Crystal & System & Theory & Remark & Core-level W 4f binding-energy shift (relative to the perfect crystal) [eV] \\
\hline
2H-WSe2 & N atom occupying a Se lattice site next to an O atom occupying a Se lattice site, 2H polytype, at the measured lattice, charge -1, atom: W with 1 N at 2.02 Å, 1 O at 2.09 Å and 4 Se at 2.54 to 2.55 Å, 2.0 Å from the defect & PBEsol ΔSCF on r2SCAN geometries & such values missed their lab check, which had only other elements & -0.09 \\